{"formula": "PbAt2", "sg": "P63mc", "case": "sheet, 1 layer", "xc": "SCAN", "ionization potential [eV]": 6.1}
{"formula": "Ge4Si", "sg": "Cm, #8", "case": "B substituting for Si (site 2 of 2), substitution level 1/6", "xc": "r2SCAN", "lattice constant a [Å]": 13.07, "lattice constant b [Å]": 3.928, "lattice constant c [Å]": 9.639, "mean distance from the doped site to its 4 nearest neighbours [Å]": 2.133, "change in volume per atom [%]": -2.816}
{"formula": "AlAu2Ca2", "case": "(100) slab, ~15 Å thick, indexed on the ordered crystal's axes, outermost Au replaced by Ag", "xc": "r2SCAN", "density of states within about 0.2 eV of the Fermi level [states/eV per atom]": 0.496}
{"formula": "Al3CuNiCo(110) slab", "sg": "P4mm, #99", "case": "film 6.1 angstroms in thickness", "xc": "SOGGA", "remark": "doubtful", "largest spin moment on one atom [μB]": 0.393}